DFT results

| formula | symmetry | system | method | result |
|---|---|---|---|---|
| ZrWC | P3m1 | (11-20) surface, 7.9 Å film | r²SCAN | density of states within about 0.2 eV of the Fermi level 0.639 states/eV per atom |
| rhombohedral SiTiN2 (11-20) | R-3m, no. 166 | 8.3 Å film | MS2 | density of states within about 0.2 eV of the Fermi level 0.344 states/eV per atom |
| cubic Co3Fe intermetallic | Pm-3m, no. 221 | (111) surface plane, 8.0 Å film | GGA-PBE | density of states within about 0.2 eV of the Fermi level 1.002 states/eV per atom; spin polarisation near the Fermi level -62.93 %; largest spin moment on one atom 2.737 μB |
| 1T-NbSe2 | - | 2D form, 1 layer | GGA-PBE | density of states within about 0.2 eV of the Fermi level 0.700 states/eV per atom |